DFT results

| Crystal | Space group | Case | Theory | Result |
|---|---|---|---|---|
| SrHfB2C2 | P-3m1 | - | DFT (PBEsol) | density of states within about 0.2 eV of the Fermi level 0.164 states/eV per atom |
| V5Mo | C2/m | - | v2-sregTM | density of states within about 0.2 eV of the Fermi level 1.434 states/eV per atom |
| La2Sc | R32 | - | BEEF-vdW | density of states within about 0.2 eV of the Fermi level 1.705 states/eV per atom |
| Nb3Ru | Cmcm | (0 1 0)-oriented surface, 9.0 Å film | DFT (PBEsol) | density of states within about 0.2 eV of the Fermi level 1.083 states/eV per atom |
| RuFeAl2 | Fm-3m | - | PBEsol+SOC | density of states within about 0.2 eV of the Fermi level 1.041 states/eV per atom; largest spin moment on one atom 1.075 μB; largest orbital moment on one atom, in size 0.072 μB |
| BaMo3Te3 | P63/m | (0001) surface, 6.8 Å film | DFT (PBEsol) | density of states within about 0.2 eV of the Fermi level 0.911 states/eV per atom |
| AgCuNiSn | Ama2 | (0 1 0)-oriented surface, 4.5 Å film | DFT (r2SCAN) | density of states within about 0.2 eV of the Fermi level 0.459 states/eV per atom |
| Mn2Rh3Ge | Cmmm | (010) surface, 19.2 Å film | DFT (r2SCAN) | density of states within about 0.2 eV of the Fermi level 0.391 states/eV per atom; spin polarisation near the Fermi level 32.65 %; largest spin moment on one atom 4.233 μB |